formula	symmetry	system	theory	remark	result
InAl₂N₃	#119	-	HSE06 hybrid DFT	-	calculated E_g (direct) 2.944 eV
LuP₂O₄Cl	#123	-	HSE06 hybrid DFT	-	mean atomic volume 12.5 Å³/atom
W₅MoSi₂	#115	-	OFR2	doubtful: it includes the strain energy of another functional's geometry	formation enthalpy -0.09 eV/atom
MoTiSiGe₃	#5	-	BEEF-vdW	-	mean atomic volume 15.3 Å³/atom
CuIn₄AlTe₈	#111	-	r2SCAN+rVV10+SOC	-	formation enthalpy -0.41 eV/atom
Ba₃S₂Se	#164	-	WC	-	calculated band gap E_g 1.83 eV
LaY₃	#187	-	rev-vdW-DF2	-	density of states within about 0.2 eV of the Fermi energy 1.874 states/eV per atom; mean Fermi speed 2.260 10⁵ m/s
Ca₂AuN	#160	-	PET-MAD-S 1.6 (machine-learned potential)	-	single-crystal elastic constant C44 30.10 GPa; Hill-averaged Poisson ratio 0.281; polycrystalline P-wave velocity 4.157 km s⁻¹; isotropic aggregate V_S 2.294 km s⁻¹; elastic Debye temperature θ_D 279.9 K
Pt₃AuAl₈	#221	-	DFT-LDA	-	density of states within about 0.4 eV of the Fermi energy 0.364 states/eV per atom
ZrTa₂C	#65	ε_biax = -1% in the (001) plane	DFT-LDA	-	density of states within about 0.2 eV of the Fermi energy 0.523 states/eV per atom; mean Fermi speed 3.657 10⁵ m/s
ScRhTe	#216	ε_biax = +1.5% in the (001) plane	HSE06 hybrid DFT	-	minimum optical phonon frequency ω_min at the Γ point (imaginary modes negative) 165.9 cm-1
CaAl₂Se₄	#97	-	PET-OMAD-S (machine-learned potential)	-	single-crystal elastic constant C44 23.80 GPa; Hill-averaged Poisson ratio 0.254; polycrystalline P-wave velocity 4.029 km s⁻¹; isotropic aggregate V_S 2.313 km s⁻¹; elastic Debye temperature θ_D 264.2 K